{"formula": "Cu2ZrP2", "sg": "P-3m1", "xc": "DFT-LDA", "density of electronic states g(E) within roughly 0.2 eV on either side of the Fermi level [states/eV per atom]": 0.145}
{"formula": "orthorhombic Au3 Ru1", "sg": "Cmmm", "case": "on the lattice of RuRh3", "xc": "TPSS", "density of electronic states g(E) within roughly 0.2 eV on either side of the Fermi level [states/eV per atom]": 0.797, "average band velocity magnitude at EF [10⁵ m/s]": 3.879}
{"formula": "tetragonal Ti2 Zn1 Zr3", "sg": "P4/mmm", "xc": "DFT-LDA", "density of electronic states g(E) within roughly 0.2 eV on either side of the Fermi level [states/eV per atom]": 1.219}
{"formula": "cubic Ga1 Li3", "sg": "Fm-3m", "case": "-3.6% biaxial strain in the (110) plane, other dimensions held", "xc": "HSE", "density of electronic states g(E) within roughly 0.2 eV on either side of the Fermi level [states/eV per atom]": 0.323, "average band velocity magnitude at EF [10⁵ m/s]": 9.736, "energy relative to the unstrained structure [meV/atom]": 9.590, "average in-plane stress (tensile positive) [GPa]": -3.072}